DFT results

r²SCAN gives ScAg2In [P63/mmc] a states at the Fermi level per eV per atom of its element (Sc 3d) of 1.38, a states at the Fermi level per eV per atom of its element (Ag 4d) of 0.071, a states at the Fermi level per eV per atom of its element (In 5s) of 0.022 and a states at the Fermi level per eV per atom of its element (In 5p) of 0.55.
r²SCAN gives ThCr2Si2-type Co2LaP2 a states at the Fermi level per eV per atom of its element (La 5d) of 0.48, a states at the Fermi level per eV per atom of its element (La 4f) of 0.11, a states at the Fermi level per eV per atom of its element (Co 3d) of 0.56 and a states at the Fermi level per eV per atom of its element (P 3p) of 0.26.
r²SCAN predicts that orthorhombic Mg3IrCu intermetallic [Cmcm] has a states at the Fermi level per eV per atom of its element (Ir 5d) of 0.47 and a states at the Fermi level per eV per atom of its element (Cu 3d) of 0.086.
r²SCAN predicts that monoclinic Na3Np2VSe6 (sodium neptunium vanadium selenide) [C2/m] has a states at the Fermi level per eV per atom of its element (Np 6d) of 0.035, a states at the Fermi level per eV per atom of its element (Np 5f) of 0.65, a states at the Fermi level per eV per atom of its element (V 3d) of 0.35 and a states at the Fermi level per eV per atom of its element (Se 4p) of 0.063.
r²SCAN gives tetragonal HfCo4As2 (hafnium cobalt arsenide) [P4_2/mnm] a states at the Fermi level per eV per atom of its element (Hf 5d) of 0.23, a states at the Fermi level per eV per atom of its element (Co 3d) of 0.46, a states at the Fermi level per eV per atom of its element (As 4s) of 0.009 and a states at the Fermi level per eV per atom of its element (As 4p) of 0.079.
r²SCAN gives monoclinic Mg3Ni4Ga2 intermetallic [C2/m] a states at the Fermi level per eV per atom of its element (Ni 3d) of 0.53, a states at the Fermi level per eV per atom of its element (Ga 4s) of 0.061 and a states at the Fermi level per eV per atom of its element (Ga 4p) of 0.57.
r²SCAN predicts that monoclinic ordered MgAuSb0.5As0.5 [Pm] has a states at the Fermi level per eV per atom of its element (Au 5d) of 0.032, a states at the Fermi level per eV per atom of its element (Sb 5s) of 0.015, a states at the Fermi level per eV per atom of its element (Sb 5p) of 0.16, a states at the Fermi level per eV per atom of its element (As 4s) of 0.036 and a states at the Fermi level per eV per atom of its element (As 4p) of 0.17.
r²SCAN+rVV10 gives rhombohedral YLaGeSe [R3m] a states at the Fermi level per eV per atom of its element (La 5d) of 0.14, a states at the Fermi level per eV per atom of its element (La 4f) of 0.032, a states at the Fermi level per eV per atom of its element (Y 4d) of 0.14, a states at the Fermi level per eV per atom of its element (Ge 4s) of 0.00, a states at the Fermi level per eV per atom of its element (Ge 4p) of 0.21 and a states at the Fermi level per eV per atom of its element (Se 4p) of 0.042.
r²SCAN predicts that NbSb2 [C2/m] has a states at the Fermi level per eV per atom of its element (Nb 4d) of 0.25, a states at the Fermi level per eV per atom of its element (Sb 5s) of 0.006 and a states at the Fermi level per eV per atom of its element (Sb 5p) of 0.047.
r²SCAN gives LiErSn [P63mc] a states at the Fermi level per eV per atom of its element (Er 5d) of 0.41, a states at the Fermi level per eV per atom of its element (Sn 5s) of 0.002 and a states at the Fermi level per eV per atom of its element (Sn 5p) of 0.085.
r²SCAN gives Ba2LaReO6 [Fm-3m] a states at the Fermi level per eV per atom of its element (Ba 5d) of 0.11, a states at the Fermi level per eV per atom of its element (La 5d) of 0.063, a states at the Fermi level per eV per atom of its element (La 4f) of 0.077, a states at the Fermi level per eV per atom of its element (Re 5d) of 2.36 and a states at the Fermi level per eV per atom of its element (O 2p) of 0.22.
r²SCAN gives monoclinic ZrCoZn3 intermetallic [P2_1/m] a states at the Fermi level per eV per atom of its element (Zr 4d) of 1.03, a states at the Fermi level per eV per atom of its element (Co 3d) of 0.59 and a states at the Fermi level per eV per atom of its element (Zn 3d) of 0.013.
r²SCAN gives monoclinic Sc3Al2Ge4 (scandium aluminum germanide) [C2/m] a states at the Fermi level per eV per atom of its element (Sc 3d) of 0.60, a states at the Fermi level per eV per atom of its element (Al 3p) of 0.12, a states at the Fermi level per eV per atom of its element (Ge 4s) of 0.010 and a states at the Fermi level per eV per atom of its element (Ge 4p) of 0.15.
r²SCAN+rVV10 predicts that tetragonal Ba2AgTe4 (barium silver telluride) [P-4m2] has a states at the Fermi level per eV per atom of its element (Ag 4d) of 0.20, a states at the Fermi level per eV per atom of its element (Ba 5d) of 0.088, a states at the Fermi level per eV per atom of its element (Te 5s) of 0.013 and a states at the Fermi level per eV per atom of its element (Te 5p) of 0.58.
r²SCAN+rVV10 predicts that Y6Bi2Sb3Te [C2/m] has a states at the Fermi level per eV per atom of its element (Te 5p) of 0.044.
r²SCAN+rVV10 gives SrLa4Te6 [Cmcm] a states at the Fermi level per eV per atom of its element (Sr 4d) of 0.052, a states at the Fermi level per eV per atom of its element (La 5d) of 0.71, a states at the Fermi level per eV per atom of its element (La 4f) of 0.12, a states at the Fermi level per eV per atom of its element (Te 5s) of 0.002 and a states at the Fermi level per eV per atom of its element (Te 5p) of 0.058.